According to r2SCAN+rVV10, the etch step (*Ge)GeBr3 + HBr(g) → *GeH + GeBr4(g) (HBr breaking the last Ge-Ge back bond; once the site has reacted with 2 HBr) on Ge(100)-(2×1), with one Br on each dimer atom (1.28 nm² cell) (remark: includes the strain of a crowded layer; the saddle covers only a later part of the step) has a Ge-Br distance at the transition state (a bond that the reaction forms) of 3.14 Å, a Ge-H distance at the transition state (a bond that the reaction forms) of 1.74 Å, a scissile Br–H bond length in the transition structure of 1.75 Å and a TS bond distance of the Ge–Ge bond cleaved in the reaction of 5.56 Å.